DFT results

At the transition-state theory on r²SCAN+rVV10 level, the reaction H* + H* → H2(g) (recombinative desorption) at the two atoms of one dimer (Si-H and Si-H) on H-passivated Si(001)-(2×1) with a single Sb atom in the closest equivalent top-layer position that has no bond to the reaction site (no H bonded to Sb, surface unit cell of 2.36 nm²) (remark: this method missed its lab check on barriers) shows a log10 of the rate constant in s⁻¹ at 400 °C of -6.2, a log10 of the rate constant in s⁻¹ at 600 °C of -1.7, a log10 of the rate constant in s⁻¹ at 800 °C of 1.2 and a log10 of the rate constant in s⁻¹ at 1000 °C of 3.1.

At the CCSD(T)//ωB97X-D3(BJ) level, the gas-phase dissociative ionization e⁻ + Cu(C2H4) → Cu + C2H4⁺ + 2 e⁻ (remark: not checked against measurements) shows a minimum energy thermochemically required for the reaction at 0 K of 10.74 eV.

According to PBEsol on HSE06 geometries, the point defect Fe(Hf) in monoclinic hafnium oxide (charge -1, spin 5/2, about C1 symmetry, nucleus: O with 1 Fe at 1.97 Å and 2 Hf at 2.05 to 2.11 Å, 1.97 Å from the atom with the most spin) has a ¹⁷O isotropic hyperfine coupling constant of -12.8 MHz, a ¹⁷O dipolar hyperfine coupling T (A∥ = a_iso + 2T) of -2.15 MHz, a ¹⁷O quadrupolar coupling constant CQ of -1.91 MHz and a Voronoi spin population of the atom of 0.177 electrons.

According to HSE06 on r²SCAN+rVV10 geometries, tetragonal (P42/nmc) HfO2 with Gd on 3.12% of the cation sites and F on 1.56% of the anion sites (stress-free, one quasi-random Hf31GdO63F cell) (remark: not checked against measurements; 4f levels left out) has a HOMO energy relative to the polar Pca2_1 phase, anion-aligned of -0.11 eV and a ΔEC relative to the polar Pca21 phase (aligned at the anions) of 0.09 eV.

According to r2SCAN meta-GGA, a Ga atom (bonded to 4 O; 3.58 Å from the defect) at an O vacancy holding one H (charge -1; as H on metal; the missing O was bonded to 2 In and 2 Ga; nearest metals In at 2.0 Å, In at 2.3 Å, Ga at 2.3 Å, Ga at 2.3 Å and In at 2.9 Å) in amorphous In-Ga-Zn-O (In:Ga:Zn = 3:2:1) (remark: such values missed their lab check; a learned potential made the glass; it may ionize in a larger cell; metals trap two of the electrons, and in HSE06 such forms are almost never as stable as charge +1) has a C_Q(⁷¹Ga) of 25.0 MHz and a quadrupole asymmetry parameter η of 0.74.

At the rev-vdW-DF2 level, NH₂NH on Cl-precovered Mo(110) (8.9 Cl/nm²) (surface cell area 1.12 nm²) (remark: the layer rearranges into a higher form than its reference, and a lower one may exist) shows a shortest N–Mo bond length between adsorbate and surface of 2.13 angstrom, a N–H bond distance in the adsorbate of 1.03 angstrom and a N–N bond length in the adsorbate of 1.44 angstrom.

According to r²SCAN-D4//ωB97X-D3(BJ), the gas-phase dissociative electron attachment e⁻ + In(EtCp)Me2 → InMe2⁻ + EtCp (remark: not checked against measurements) has a minimum energy thermochemically required for the reaction at 0 K of 1.20 eV.

At the PBEsol on HSE06 geometries level, a nearest-neighbor Al(Si)–Hᵢ pair in β-silicon nitride (charge -1, spin 1/2, about Cs symmetry, nucleus: N with 2 Si at 1.70 Å and 1 Al at 1.84 Å, 2.37 Å from the atom with the most spin) (remark: this charge is never the stable one) shows an isotropic hyperfine parameter A_iso of ¹⁴N of 7.27 MHz, a nitrogen-14 anisotropic hyperfine parameter (A∥ − a)/2 of 4.03 MHz and a Voronoi spin population of the atom of 0.072 electrons.